First-principles data

Within hybrid DFT (HSE06), the complex formed by a vacant N site and Hf incorporated on the Al sublattice in AlN (charge -1, spin 1/2, about C1 symmetry, nucleus: Al with 4 N at 1.87 to 1.90 Å, 5.28 Å from the atom with the most spin) is found to have a ²⁷Al quadrupolar coupling constant of 2.17 MHz, an electric field gradient asymmetry parameter of 0.88, an integrated spin magnetization in the atom's Voronoi volume of 0.010 electrons, a PAW-sphere s spin population of the atom of 0.003 electrons, a p-orbital spin population in the atom's PAW sphere of 0.004 electrons and a N_d↑ − N_d↓ in the atom's PAW sphere of 0.001 electrons.